Calculated properties

| compound | symmetry | case | method | remark | result |
|---|---|---|---|---|---|
| CaIr3Si7 | R-3c | Ga as a dilute alloying solute | DFT (r2SCAN) | it replaces Si | solution enthalpy at the solid solubility limit 0.42 eV; ΔV 3.0 Å³ per solute atom |
| Ca3Mn2Si3O12 | I41/a | (110) surface, ending in half a plane of O over Mn4O4, from the bulk band edges | r2SCAN+U | - | conduction band minimum below the vacuum level 4.4 eV |